Calculated properties

compound & space group & method & me* [m₀] \\
\hline
monoclinic Ca₄FeO₅ & C2/m & r²SCAN+U & 1.00 \\
orthorhombic LuY₇O₁₂ & I2₁2₁2₁ & r2SCAN & 0.56 \\
Cr5O12 & Pbcn & r²SCAN+U & 9.60 \\
perovskite GdRhO₃ & - & r2SCAN & 2.70 \\
trigonal Cu₂ScAlO₄ & P3̄m1 & r2SCAN & 0.66 \\
monoclinic Bi₂CuMnO₆ & C2 & r²SCAN+U & 1.20 \\
Cu2NiSn3S8 & R-3m & r2SCAN & 0.74 \\
rhombohedral Sr₃InAlO₆ & R3̄c & r2SCAN & 0.41 \\
hexagonal Li₆BeO₄ & P6₃mc & r2SCAN & 1.00 \\
Rb2SiS3 & C2/m & r²SCAN+rVV10 & 0.99 \\
orthorhombic Cs₂CdHfS₄ & Fddd & r²SCAN+rVV10 & 0.43 \\
CsSeS & P-1 & r²SCAN+rVV10 & 1.20 \\
orthorhombic Cs₂RbGaBr₄ & Imma & r²SCAN+rVV10 & 0.71 \\
hexagonal Tb₃CuSnS₇ & P6₃ & r2SCAN & 0.79 \\
SrY2GeN4 & Cmcm & r2SCAN & 0.43 \\
monoclinic C₄H₈N₆ & P2₁/c & r²SCAN+rVV10 & 4.10 \\